MACE-MPA-0 (machine-learned potential) predicts that an Au-on-Pd substitution (Au$_{\mathrm{Pd}}$) in InPd$_{2}$RhSc$_{4}$ (space group R-3m, rhombohedral) (on 1 of 8 sublattice sites) has a substitution energy E$_{sub}$ of 0.3 eV.